Simulation summary

Task: estimate the r2SCAN result for FeNi$_{4}$ (I4/m, tetragonal).
Answer: bulk modulus K 211 GPa

Q: What does PBEsol give for LiCaPO$_{4}$ (P31c, trigonal)?
A: The bulk modulus K is 66 GPa.

Q: What does r2SCAN+rVV10 give for ordered Ge$_{0.5}$Si$_{0.5}$As (R3m, rhombohedral)?
A: The bulk modulus K is 37 GPa.

Task: estimate the r2SCAN+rVV10 result for HgGeSb$_{2}$ (I$\bar{4}$2d, tetragonal).
Answer: bulk modulus K 50 GPa

Q: What does PBEsol give for half-Heusler TiNiGe (F$\bar{4}$3m, cubic)?
A: The bulk modulus K is 161 GPa.

Task: estimate the r2SCAN result for LiNi$_{4}$O$_{5}$ (C2/m, monoclinic).
Answer: bulk modulus K 192 GPa

Q: What does r2SCAN+rVV10 give for LiHf$_{2}$S$_{4}$ (Fd$\bar{3}$m, cubic)?
A: The bulk modulus K is 68 GPa.

Q: What does r2SCAN give for LaRh$_{3}$Ga$_{2}$ (P6/mmm, hexagonal)?
A: The bulk modulus K is 152 GPa.

Q: What does r2SCAN+D4 give for HgGa$_{2}$Te$_{2}$ (R$\bar{3}$m, rhombohedral)?
A: The bulk modulus K is 23 GPa.

Task: estimate the PBEsol result for L10 ZrHg (P4/mmm, tetragonal).
Answer: bulk modulus K 117 GPa

Q: What does r2SCAN+U give for TlBiNiMnO$_{6}$ (P$\bar{1}$, triclinic)?
A: The bulk modulus K is 174 GPa.

Q: What does r2SCAN give for CaMg8B12O3 (P3m1)?
A: The bulk modulus K is 151 GPa.

Q: What does r2SCAN give for WMnB$_{2}$ (Amm2, orthorhombic)?
A: The bulk modulus K is 277 GPa.

Q: What does r2SCAN+rVV10 give for MoO$_{3}$ (Pmc2$_{1}$, orthorhombic)?
A: The bulk modulus K is 115 GPa.

Task: estimate the r2SCAN result for ScZrTiB$_{6}$ (P$\bar{6}$m2, hexagonal).
Answer: bulk modulus K 231 GPa

Task: estimate the r2SCAN result for CsSnBi (Imm2, orthorhombic).
Answer: bulk modulus K 11 GPa

Q: What does r2SCAN give for phenacite-type Ge$_{3}$N$_{4}$?
A: The bulk modulus K is 199 GPa.
Measurements on it find a bulk modulus of 218 GPa (β).

Task: estimate the r2SCAN result for Cu$_{3}$PSe$_{3}$S (Cm, monoclinic).
Answer: bulk modulus K 76 GPa

Q: What does r2SCAN give for TiWN$_{2}$ (P$\bar{6}$m2, hexagonal)?
A: The bulk modulus K is 335 GPa.

Q: What does r2SCAN+U give for BiMnGaO$_{5}$ (Pbam, orthorhombic)?
A: The bulk modulus K is 175 GPa.

Q: What does r2SCAN give for Mg$_{2}$SbN$_{3}$ (Imm2, orthorhombic)?
A: The bulk modulus K is 126 GPa.

Task: estimate the r2SCAN result for CrPd$_{2}$ (Immm, orthorhombic).
Answer: bulk modulus K 158 GPa

Q: What does r2SCAN+U give for Sr$_{7}$Mn$_{4}$O$_{15}$ (P2$_{1}$/c, monoclinic)?
A: The bulk modulus K is 117 GPa.

Task: estimate the r2SCAN result for pyrochlore Dy$_{2}$Ge$_{2}$O$_{7}$.
Answer: bulk modulus K 221 GPa